DFT results

Formula, Space group, Theory, Result
orthorhombic PtRhTe2, No. 38, DFT-r2SCAN, states at Fermi level with spin-orbit coupling 0.48 per eV per atom
Sc3Ir2Ag, P4/mmm, DFT-r2SCAN, states at Fermi level with spin-orbit coupling 0.40 per eV per atom
trigonal Li3YbSb2, No. 164, DFT-r2SCAN, states at Fermi level with spin-orbit coupling 0.90 per eV per atom
hexagonal ErRhSn, No. 189, DFT-r2SCAN, states at Fermi level with spin-orbit coupling 0.53 per eV per atom
orthorhombic CeUPo4, No. 44, r2SCAN+rVV10, states at Fermi level with spin-orbit coupling 0.67 per eV per atom
HfZrSi, Ima2, DFT-r2SCAN, states at Fermi level with spin-orbit coupling 0.42 per eV per atom; cohesive energy with spin-orbit coupling 6.22 eV/atom
ScMg2SnC, P4/mmm, DFT-r2SCAN, states at Fermi level with spin-orbit coupling 0.45 per eV per atom
Mo6Ni3IrN2, P21, DFT-r2SCAN, states at Fermi level with spin-orbit coupling 0.61 per eV per atom
monoclinic Co4RhPt3, No. 12, DFT-r2SCAN, states at Fermi level with spin-orbit coupling 0.71 per eV per atom; cohesive energy with spin-orbit coupling 4.95 eV/atom
Y5AuSe4, I4/m, DFT-r2SCAN, states at Fermi level with spin-orbit coupling 0.31 per eV per atom
cubic KNaTlSb, No. 216, r2SCAN+rVV10, states at Fermi level with spin-orbit coupling 0.01 per eV per atom
tetragonal Ti5Bi4, No. 87, DFT-r2SCAN, states at Fermi level with spin-orbit coupling 0.58 per eV per atom
La2PtZn4Ge3, P-4m2, DFT-r2SCAN, states at Fermi level with spin-orbit coupling 0.34 per eV per atom
tetragonal Mn4Pt15Zn, No. 123, DFT-r2SCAN, states at Fermi level with spin-orbit coupling 0.78 per eV per atom; cohesive energy with spin-orbit coupling 5.04 eV/atom
tetragonal Ta2IrB2, No. 127, DFT-r2SCAN, states at Fermi level with spin-orbit coupling 0.56 per eV per atom; cohesive energy with spin-orbit coupling 7.53 eV/atom
monoclinic Ti8TaNb2, No. 12, DFT-r2SCAN, states at Fermi level with spin-orbit coupling 1.17 per eV per atom; cohesive energy with spin-orbit coupling 5.14 eV/atom